Calculated properties

CuO2F6 [P-1], at 1 GPa
functional: PBEsol+SOC
largest spin moment on one atom: 0.366 μB
largest orbital moment on one atom, in size: 0.005 μB

CaB2HfO6 [R-3c]
functional: r2SCAN+D3(BJ)
remark: doubtful: it includes the strain energy of another functional's geometry
formation energy: -3.2 eV/atom

wurtzite InSb [P63mc], -3% biaxial strain in the (0001) plane
functional: DFT-r2SCAN
energy relative to the unstrained cell: 20.31 meV/atom
mean in-plane stress, positive in tension: -3.223 GPa

Ge2Si3C3 [P3m1], +3% shear strain between [11-20] and [1-100]
functional: PET-OMAD-S (machine-learned potential)
energy relative to the unstrained cell: 2.747 meV/atom
shear stress: 2.413 GPa

HfTiZnIn [P4mm], +1.2% biaxial strain in the (001) plane
functional: DFT-HSE06
calculated band gap: 0.0 eV

Cu3Sn [I4/mmm]
functional: DFT-r2SCAN
resistivity times mean free path, ρλ (in the basal plane): 9.177 10⁻¹⁶ Ω m²
resistivity times mean free path, ρλ (along c): 9.858 10⁻¹⁶ Ω m²

In2STe2 [Cc]
functional: DFT-PBEsol
calculated band gap: 1.1 eV

ZrCuSn [P6_3mc]
functional: DFT-r2SCAN
lattice constant a: 4.454 Å
lattice constant c: 6.556 Å
density: 8.062 g/cm³
mean distance to the nearest neighbour: 2.691 Å
shortest distance from Sn to another atom: 2.614 Å

CaBi2ZrO6 [R-3]
functional: DFT-PBEsol
density: 7.101 g/cm³
mean distance to the nearest neighbour: 2.176 Å
lattice constant a: 6.017 Å
lattice constant c: 14.44 Å
mean distance from the Bi site to its 3 nearest neighbours: 2.341 Å

SrOsRuO6 [P312]
functional: DFT (LDA)
shear modulus (Hill average): 39.25 GPa
Young's modulus (Hill average): 105.1 GPa
highest zone-centre vibration of the computed cell: 694.4 cm⁻¹
energy of mixing from SrRu2O6 and SrOs2O6 in the P-31m structure: -27.73 meV/atom
Poisson's ratio (Hill average): 0.339
longitudinal speed of sound in a polycrystal: 4.910 km/s

InGa5P3Sb3 [P3m1]
functional: DFT-PBEsol
shear modulus (Hill average): 30.27 GPa
Young's modulus (Hill average): 77.66 GPa
elastic constant C11: 99.44 GPa
elastic constant C12: 41.70 GPa
elastic constant C13: 32.57 GPa
elastic constant C33: 124.2 GPa

Hf6CNO [P312], -4.5% uniaxial strain along [1-100]
functional: MS-B86bl
density of states within about 0.2 eV of the Fermi level: 0.674 states/eV per atom

YAgS2 [P-3m1], on the lattice of YAgSe2
functional: DFT-r2SCAN
mean distance to the nearest neighbour: 2.851 Å
mean distance from the S site to its 6 nearest neighbours: 2.891 Å

TiV2Mo9 [Immm]
functional: vdW-DF3-opt2
volume: 15 Å³/atom

gamma-cesium lead iodide, -2.4% uniaxial strain along [100]
functional: MVS
calculated smallest direct gap: 3.299 eV

Sc3Ti2GaCo6 [Immm]
functional: PET-OMat-S (machine-learned potential)
formation energy: -0.4 eV/atom